crystal; case; method; remark; result
InGaZnO4 (amorphous, quench rate = 270 K/ps); "O atom (bonded to 1 In, 1 Ga and 2 Zn; 3.26 Å from the defect) at an O vacancy (charge +2; the missing O was bonded to 1 In, 1 Ga and 1 Zn; nearest metals Zn at 1.7 Å, In at 2.1 Å, Ga at 2.9 Å, Zn at 3.2 Å and Zn at 3.5 Å)"; HSE06 on r²SCAN geometries; "such values missed their lab check; a learned potential made the glass; includes a lasting rearrangement of the glass"; electric quadrupole coupling constant C_Q of the O-17 nucleus 4.21 MHz
amorphous multicomponent oxide with In, Ga and Zn cations in a mole ratio of 4:2:3; "O atom (bonded to 1 In, 1 Ga and 2 Zn; to 2 In and 2 Zn without the defect; 2.65 Å from the defect) at an O vacancy (charge +2; the missing O was bonded to 1 In, 1 Ga and 1 Zn; nearest metals Zn at 2.2 Å, In at 2.2 Å, Ga at 2.3 Å, Zn at 3.3 Å and In at 3.4 Å)"; r2SCAN meta-GGA; "such values missed their lab check; a learned potential made the glass"; "electric quadrupole coupling constant C_Q of the O-17 nucleus 2.63 MHz; asymmetry parameter η of the electric field gradient tensor 0.82"